monoclinic TlAgCdS2 [P2/c, #13] by DFT-PBEsol → electron effective mass 0.39 electron masses
trigonal Ge6SSe4Te [P3m1, #156] by DFT-r2SCAN → electron effective mass 0.25 electron masses
tetragonal Ba2TeSe [P4/mmm, #123] by DFT-PBEsol → electron effective mass 0.25 electron masses
tetragonal Ba3Hf2S7 [I4/mmm, #139], under +2.4% shear between [110] and [001] by DFT-PBEsol → electron effective mass 0.23 electron masses
Ag2SnTiTe4 [Fmm2] by vdW-DF2 (remark: doubtful) → electron effective mass 0.86 electron masses
rhombohedral RbK4AgAs2 [R-3m, #166] by DFT-PBEsol → electron effective mass 0.19 electron masses
rhombohedral As2S2Se [R-3m, #166], (0001)-plane biaxial strain: +0.75% by r2SCAN+D3(BJ) → electron effective mass 0.19 electron masses
monoclinic C4H4FN3O [P2_1/c, #14], at p = 2 GPa by r2SCAN+D3(BJ) → electron effective mass 2.93 electron masses
monoclinic GeSi13 [Cm, #8], +1.6% strain applied along the [010] axis by DFT-PBEsol → electron effective mass 0.27 electron masses
monoclinic C4MnNS5 [C2/c, #15], at p = 2 GPa by rVV10 → electron effective mass 2.02 electron masses
trigonal Mg6SeS2Te3 [P31m, #157], +1% biaxial (0001) strain at constant perpendicular cell length by DFT-PBEsol → electron effective mass 0.22 electron masses
C26H26Br2N2Se3 [P-1] by HISS → electron effective mass 1.62 electron masses
orthorhombic KAgO2 [Cmcm, #63] by DFT-PBEsol → electron effective mass 1.24 electron masses
Li3Y3Pd2PtSi3 [Imm2] by GAM (remark: doubtful: the gap is so narrow that the bands may be inverted) → electron effective mass 0.62 electron masses
tetragonal Hf2ZrNi4As4 [I-42m, #121], lattice parameters set to Hf2ZrNi4Sb4 values by DFT-HSE06 (remark: doubtful) → electron effective mass 0.45 electron masses
monoclinic Cu4Si2TeSe5 [Cm, #8] by DFT-HSE06 (remark: doubtful) → electron effective mass 0.29 electron masses
W3Se3S2Te [Cm], +2.25% shear strain between [100] and [010] by GFN1-xTB (tight binding) (remark: doubtful: it relaxed to a cell whose proportions differ from the given one's by over 8%) → electron effective mass 0.52 electron masses
monoclinic C6Br6 [P2_1/c, #14] by rVV10 → electron effective mass 0.54 electron masses
tetragonal Fr2NaLiSe2 [P-4m2, #115] by DFT-PBEsol → electron effective mass 0.19 electron masses
Zn2SnSiO6 [R3], on the lattice of Zn2SnGeO6 by vdW-DF → electron effective mass 0.18 electron masses
In4SnSe4 [Pa-3] by BEEF-vdW → electron effective mass 0.10 electron masses
monoclinic WAlO4 [C2/m, #12] by r2SCAN-L (remark: doubtful) → electron effective mass 3.66 electron masses
monoclinic Ca2Bi2O7 [C2/m, #12] by DFT-r2SCAN → electron effective mass 0.43 electron masses
trigonal ZrSe2O6 [P-3m1, #164] by rev-vdW-DF2 (remark: doubtful) → electron effective mass 1.04 electron masses